Mn5Pd [No. 164]
functional: r2SCAN meta-GGA
remark: doubtful: it includes the strain energy of another functional's geometry
ΔHf: 0.50 eV/atom

CaFeSi2O6 [C2/c]
functional: r2SCAN meta-GGA
shortest Si–X distance (X in the first shell): 1.592 angstrom
largest Si–ligand distance in the first coordination shell: 1.687 angstrom

ZrHf2NbN4 [Cmmm]
functional: DFT (PBEsol)
largest Hf–ligand distance in the first coordination shell: 2.242 angstrom

PbGe7 [No. 156], at a pressure of 4 GPa
functional: DFT (PBEsol)
computed band-gap energy: 0.00 eV

Ba3Ti2SnO9 [No. 65], ε = +2.4% along [100], all other strain components zero
functional: rigid-ion Morse (force field)
E(ε) − E(0): 6.755 meV/atom
uniaxial stress (tension positive): 6.636 GPa

W2S3Se [No. 156]
functional: PBE+D3(BJ)
min. optical phonon freq. at Γ (imag. as negative): 29.07 cm-1
average high-frequency dielectric constant: 12.06
directionally averaged long-wavelength refractive index: 3.473

MgZnO2 [No. 156]
functional: RPBE
cell volume per atom: 12.8 Å³ per atom

BeHgZn2Te4 [Pm], +1.5% biaxial strain in the (001) plane
functional: DFT (PBEsol)
E(ε) − E(0): 3.353 meV/atom
mean in-plane normal stress in the tension-positive convention: 1.313 GPa

Hf3TiB4 [No. 65], at a pressure of 12 GPa
functional: optB86b-vdW
average DOS within approximately ±0.2 eV of the Fermi level: 0.493 states/eV per atom

Ga3Al2As4P [R3m]
functional: DFT (PBE)
elastic modulus C13: 30.57 GPa
elastic modulus C33: 137.8 GPa
elastic modulus C44: 37.20 GPa
Poisson's ratio from the Hill-averaged bulk and shear moduli: 0.238
hardness (Vickers, empirical estimate): 6.345 GPa
polycrystalline longitudinal sound velocity: 5.344 km/s

CsFeRhF6 [No. 74]
functional: PBE+U
computed lowest unoccupied minus highest occupied band energy on the Brillouin-zone sampling grid (can exceed the band gap, 0 if smaller than 0.1 eV): 0.99 eV

PtNi3Ge2Si2 [No. 99], under biaxial strain of -3% in the (001) plane, other dimensions fixed
functional: DFT (PBE)
⟨dNN⟩: 2.361 angstrom
largest Pt–ligand distance in the first coordination shell: 2.800 angstrom

Ti2SnSiO8 [No. 47], at a pressure of 8 GPa
functional: vdW-DF-C09
average electron effective mass: 0.82 mₑ

Cd3Zn2Se4Te [No. 8]
functional: revPBE
remark: doubtful: it includes the strain energy of another functional's geometry
ΔHf: -0.60 eV/atom

PbCdPF [No. 129]
functional: DFT-LDA
average electron effective mass: 0.24 mₑ

SnSi2O6 [No. 21]
functional: MACE-MPA-0+D3(BJ) (machine-learned potential)
cell volume per atom: 16.2 Å³ per atom

Tl3Al3P3SbAs2 [No. 157], at a pressure of 4 GPa
functional: DFT (PBEsol)
computed band-gap energy: 0.28 eV

WNbTe4, freestanding sheet, under an in-plane biaxial strain of +1%
functional: CHGNet 0.3.0 (machine-learned potential)
E(ε) − E(0): 0.737 meV/atom
average in-plane stress σ2D (+ tensile, − compressive): 0.302 N/m

Si2CGe [No. 156], uniaxial strain ε = -2.25% along [0001]
functional: DFT-LDA
average DOS within approximately ±0.4 eV of the Fermi level: 0.153 states/eV per atom

Ca2AuGe [No. 38]
functional: PET-OMat-S (machine-learned potential)
ΔHf: -0.67 eV/atom

La2YLuO6 [P3m1], -0.75% biaxial strain in the (0001) plane
functional: MACE-MPA-0 (machine-learned potential)
cell volume per atom: 14.9 Å³ per atom

Co2CS [No. 31], under biaxial strain of -1.5% in the (010) plane, other dimensions fixed
functional: DFT (PBE)
⟨dNN⟩: 1.953 angstrom
shortest C–X distance (X in the first shell): 1.818 angstrom
largest C–ligand distance in the first coordination shell: 1.960 angstrom

HfTi2NbN4 [No. 10], at a pressure of 12 GPa
functional: DFT (PBEsol)
largest Ti–ligand distance in the first coordination shell: 2.102 angstrom
volume change: -3.636 %

tetragonal hafnium dioxide, at a pressure of 12 GPa
functional: DFT (PBEsol)
min. optical phonon freq. at Γ (imag. as negative): 117.3 cm-1
average high-frequency dielectric constant: 5.189
observed: HfO2 (phase not stated) at ambient pressure: electronic permittivity 4 (refractive index squared)

CdZnIn4O8 [No. 216], ε = +1.5% along [001], all other strain components zero
functional: r2SCAN meta-GGA
average electron effective mass: 0.20 mₑ

BaCaZr2O6 [P4/mmm]
functional: r2SCAN meta-GGA
average electron effective mass: 0.52 mₑ

ZnMnSe2 [No. 160]
functional: PW91
net magnetization: 1.25 μ_B/atom

ScIn2GaN4 [No. 12]
functional: DFT (PBEsol)
cell volume per atom: 11.5 Å³ per atom

HgZnS2 [No. 156], uniaxial strain ε = -3% along [11-20]
functional: Stillinger-Weber (force field)
E(ε) − E(0): 4.960 meV/atom
uniaxial stress (tension positive): -2.106 GPa

CsRbSnBr6 [No. 216]
functional: PBE+D3(BJ)
modulus of rigidity (Hill average): 6.82 GPa
modulus of elasticity (Hill average): 17.43 GPa
elastic modulus C11: 18.94 GPa
elastic modulus C12: 10.16 GPa
elastic modulus C44: 9.16 GPa

SnW2SiO8 [No. 44]
functional: MACE-MPA-0 (machine-learned potential)
cell volume per atom: 11.4 Å³ per atom

NaHHf2O5 [No. 8]
functional: PBE+D3(BJ)
ΔHf: -2.67 eV/atom